amorphous oxide of In and Zn in the atomic ratio 2:1, In atom (with a share of the trapped electrons; neighbours O at 2.04, 2.19 and 2.51 Å; nearest metal In at 2.88 Å; 2.97 Å from the defect) at an O vacancy holding one H (charge -1; as H on metal; the missing O was bonded to 3 In; nearest metals In at 1.8 Å, In at 2.0 Å, In at 3.0 Å, In at 3.5 Å and Zn at 3.5 Å) | LAK on r2SCAN geometries (remark: such values missed their lab check, which had only other elements; a learned potential made the glass; it may ionize in a larger cell; metals trap two of the electrons, and in HSE06 such forms are almost never as stable as charge +1; includes a lasting rearrangement of the glass) | QCC C_Q for In-115 -507 MHz | η_Q 0.79
amorphous oxide of In and Zn in the atomic ratio 5:1, In atom (bonded to 7 O; to 6 O without the defect; 3.19 Å from the defect) at an O vacancy with one H 3.7 Å away (charge -1; as H on metal; the missing O was bonded to 3 In; the metals nearest to the vacant site are In at 1.9 Å, In at 2.0 Å, In at 2.4 Å, In at 2.7 Å and Zn at 4.0 Å) | LAK on r2SCAN geometries (remark: such values missed their lab check, which had only other elements; a learned potential made the glass; the structure isn't a minimum in HSE06; it may ionize in a larger cell; metals trap two of the electrons, and in HSE06 such forms are almost never as stable as charge +1) | QCC C_Q for In-115 212 MHz
amorphous oxide of In and Ga in the atomic ratio 1:1, In atom (bonded to 5 O; 3.84 Å from the defect) at interstitial H (charge -1; as a hydroxyl; nearest metals Ga at 2.4 Å, Ga at 2.6 Å, Ga at 2.6 Å, In at 2.7 Å and In at 3.4 Å) | HSE06 on r2SCAN geometries (remark: such values missed their lab check, which had only other elements; a learned potential made the glass; metals trap two of the electrons, and in HSE06 such forms are almost never as stable as charge +1; the sign means little, as η is near 1) | QCC C_Q for In-115 -303 MHz
amorphous oxide of In and Ga in the atomic ratio 3:1, In atom (bonded to 6 O; 3.92 Å from the defect) at an O vacancy holding one H (charge +1; as H on metal; the missing O was bonded to 3 In; nearest metals In at 2.2 Å, In at 2.5 Å, In at 2.6 Å, In at 2.8 Å and Ga at 3.0 Å) | DFT-r2SCAN (remark: such values missed their lab check, which had only other elements; a learned potential made the glass) | QCC C_Q for In-115 154 MHz | η_Q 0.45
amorphous In-Ga-Zn oxide (In:Ga:Zn = 5:1:6), In atom (bonded to 5 O at 2.06 to 2.38 Å), defect-free, quenched sample 7 | DFT-r2SCAN (remark: such values missed their lab check, which had only other elements; a learned potential made the glass; the sign means little, as η is near 1) | QCC C_Q for In-115 -274 MHz | η_Q 1
amorphous oxide of In and Zn in the atomic ratio 1:5, In atom (bonded to 5 O; to 6 O without the defect; 2.47 Å from the defect) at an O vacancy (charge 0; the missing O was bonded to 2 In and 2 Zn; nearest metals In at 1.5 Å, Zn at 2.0 Å, In at 2.5 Å, Zn at 2.5 Å and Zn at 3.3 Å) | HSE06 on r2SCAN geometries (remark: such values missed their lab check, which had only other elements; a learned potential made the glass; includes a lasting rearrangement of the glass) | QCC C_Q for In-115 -218 MHz
amorphous indium gallium zinc oxide with an atomic ratio of In:Ga:Zn = 3:1:1, In atom (bonded to 5 O; 3.83 Å from the defect) at interstitial H (charge -1; as H on metal; nearest metals In at 1.9 Å, In at 2.0 Å, Zn at 2.7 Å, Ga at 2.9 Å and In at 3.4 Å) | HSE06 on r2SCAN geometries (remark: such values missed their lab check, which had only other elements; a learned potential made the glass; usually not the lowest form at this charge) | QCC C_Q for In-115 119 MHz
amorphous oxide of In and Zn in the atomic ratio 1:1, In atom (bonded to 4 O and 1 H; to 5 O without the defect; 1.82 Å from the defect) at an O vacancy holding one H (charge +1; as H on metal; the missing O was bonded to 1 In and 2 Zn; nearest metals Zn at 1.8 Å, In at 2.1 Å, Zn at 2.4 Å, Zn at 3.4 Å and Zn at 3.5 Å) | DFT-r2SCAN (remark: such values missed their lab check, which had only other elements; a learned potential made the glass; the structure isn't a minimum in HSE06) | QCC C_Q for In-115 277 MHz | η_Q 0.66